DFT results

| Compound | Case | Theory | Remark | Result |
|---|---|---|---|---|
| brookite TiO2 with 4 Al for Ti and 4 Ta for Ti in 8 formula units | lowest arrangement found, stress-free, space group Pca21 | HSE06 on r2SCAN+rVV10 geometries | not checked against measurements; the brookite cell's phonons weren't tested | calculated band gap 5.59 eV |
| La-doped antipolar orthorhombic Pbca Hf0.5Zr0.5O2 with 6.25% La on the cation sites and 1.56% charge-compensating O vacancies on the O sites | polar-phase (001) in-plane lattice, ε∥ = +2%, this phase in its lowest-energy epitaxial orientation, single quasirandom Hf15Zr15La2O63 supercell | LDA | not checked against measurements | calculated band gap (counting any defect levels) 3.61 eV |
| zincblende ZnO with 8.33% Cd cation substitution | zero stress, one Zn44Cd4O48 special quasirandom structure (SQS) | HSE06 on r2SCAN+rVV10 geometries | this method missed its lab check | calculated band gap (counting any defect levels) 2.23 eV |
| tetragonal P42/nmc phase of Hf0.5Zr0.5O2 with Sc on 6.25% of the cation sublattice, 1.56% of O sites vacant for charge compensation and a further 3.12% vacant without compensation | zero stress, one Hf15Zr15Sc2O61 special quasirandom structure (SQS) | HSE06 | not checked against measurements; the tetragonal cell is distorted, and is tetragonal only on average | calculated band gap (counting any defect levels) 1.80 eV |
| monoclinic P21/c HfO2 with 6.25% cation-site Y doping and 1.56% of O sites vacant for charge compensation | polar-phase (001) in-plane lattice, ε∥ = -2%, this phase in its lowest-energy epitaxial orientation, single quasirandom Hf30Y2O63 supercell | r2SCAN | not checked against measurements | calculated band gap (counting any defect levels) 4.10 eV |
| polar orthorhombic Hf0.5Zr0.5O2 (space group Pca2_1) with 3.12% of the cations replaced by Mg and 3.12% by W | zero stress, one Hf15Zr15MgWO64 special quasirandom structure (SQS) | r2SCAN+rVV10 | not checked against measurements | calculated band gap (counting any defect levels) 2.81 eV |
| gadolinium-doped ZrO2 in the polar Pca2_1 phase, Gd on 6.25% of cation sites with compensating V_O on 1.56% of O sites | biaxially strained (+1%) (111) film, single Zr30Gd2O63 SQS, coherent polarization reversal through the tetragonal structure | HSE06 on r2SCAN+rVV10 geometries | the tetragonal structure is distorted; 4f levels left out | calculated band gap (at the transition state) 5.28 eV |
| wurtzite Al0.75Sc0.25N with In on 16.7% of the cation sites | stress-free, one quasi-random Al28Sc12In8N48 cell | HSE06 | this method missed its lab check | calculated band gap (counting any defect levels) 3.97 eV |
| bilayer van der Waals heterostructure of HfSe2 on GaSe with parallel AbbA CaB stacking | stacking order: bottom → top, anions: uppercase, in-plane lattices: strained to match | rev-vdW-DF2 with spin-orbit coupling | not checked against measurements | calculated band gap 0.38 eV |
| rutile TiO2 with 2 In for Ti and 2 F for O in 8 formula units | lowest arrangement found, stress-free, space group Amm2 | LDA | not checked against measurements | calculated band gap 2.11 eV |
| layered hexagonal ZnO alloyed with Sr (25% of the cation sublattice), flat layers imposed | zero stress, one Zn36Sr12O48 special quasirandom structure (SQS) | PBEsol | the same calculation in HSE06 missed its lab check | calculated band gap (counting any defect levels) 1.33 eV |
| iron-doped HfO2 in the polar Pca2_1 phase, Fe on 18.8% of cation sites with compensating V_O on 4.69% of O sites | stress-free, single Hf26Fe6O61 special quasirandom structure, collective polarization reversal through the Pbcm intermediate with oxygen crossing the cation planes | HSE06 on r2SCAN+rVV10 geometries | an electronic state is unsure | calculated band gap (at the transition state) 3.21 eV |
| monoclinic (P21/c) HfO2 with Y on 3.12% of the cation sites and Nb on 3.12% of the cation sites | stress-free, one quasi-random Hf30YNbO64 cell | PBEsol | not checked against measurements | calculated band gap (counting any defect levels) 3.01 eV |
| rutile-phase TiO2 containing 1 Al in place of Ti and 1 F in place of O per 8 formula units | lowest-energy arrangement considered, (101) film with in-plane lattice parameters fixed to those of RuO2, SG P1 | LDA | not checked against measurements; for one orientation of the dopants | calculated band gap 2.08 eV |
| wurtzite-type AlN with yttrium substituted on 16.7% of the cation sites | (0001) film, +2% biaxial strain, one Al40Y8N48 SQS | HSE06 on r2SCAN+rVV10 geometries | this method missed its lab check | calculated band gap (counting any defect levels) 4.45 eV |
| antipolar Pbca HfO2 co-doped with 6.25% Al and 3.12% Ce on the cation sublattice and charge-compensated by 1.56% vacancies on the O sublattice | zero stress, one Hf29Al2CeO63 special quasirandom structure (SQS) | r2SCAN+rVV10 | not checked against measurements | calculated band gap (counting any defect levels) 2.26 eV |
| In/Sb co-substituted anatase TiO2 with 1 In and 1 Sb on the Ti sublattice per 8 f.u. | stress-free P1 structure, lowest-energy arrangement identified | DD-PBE0 on r2SCAN+rVV10 geometries | not checked against measurements | calculated band gap 3.82 eV |
| a 3-layer stack of MoS2 in AbA BcB CbC stacking | sites lettered from the bottom, anions in capitals | rev-vdW-DF2 | not checked against measurements | calculated band gap 1.07 eV |
| WSe2/MoSe2/WSe2 van der Waals heterostructure with the bottom-to-top stacking sequence AbA/BcB/CaC | stacking order: bottom → top, anions: uppercase, in-plane lattices: strained to match | HSE06 on r2SCAN+rVV10 geometries | not checked against measurements | calculated band gap 1.60 eV |
| wurtzite AlN with Ca on 8.33% of the cation sites and Ge on 8.33% of the cation sites | stress-free, one quasi-random Al40Ca4Ge4N48 cell, uniform polarization reversal through the layered hexagonal structure | HSE06 on r2SCAN+rVV10 geometries | - | calculated band gap (at the transition state) 3.48 eV |
| Be-doped tetragonal (P42/nmc) ZrO2 with Be on 3.12% of cation sites and compensating vacancies on 1.56% of O sites | polar-phase (111) in-plane lattice, ε∥ = +2%, this phase in its lowest-energy epitaxial orientation, single quasirandom Zr31BeO63 supercell | LDA | not checked against measurements; the tetragonal cell is distorted, and is tetragonal only on average | calculated band gap (counting any defect levels) 3.90 eV |
| wurtzite AlN with Gd on 33.3% of the cation sites | (0001) film at +3% biaxial strain, one quasi-random Al32Gd16N48 cell, lowest unconstrained path found for polarization reversal in 48 formula units | HSE06 on r2SCAN+rVV10 geometries | 4f levels left out | calculated band gap (at the transition state) 3.29 eV |
| layered hexagonal Al0.67Sc0.33N alloyed with In (12.5% of the cation sublattice), flat layers imposed | zero stress, one Al26Sc16In6N48 special quasirandom structure (SQS) | HSE06 on r2SCAN+rVV10 geometries | this method missed its lab check | calculated band gap (counting any defect levels) 2.95 eV |
| antipolar orthorhombic (Pbca) HfO2 with Sc on 6.25% of cation sites, compensating vacancies on 1.56% and uncompensated vacancies on 1.56% of O sites | zero stress, one Hf30Sc2O62 special quasirandom structure (SQS) | HSE06 on r2SCAN+rVV10 geometries | not checked against measurements | calculated band gap (counting any defect levels) 2.11 eV |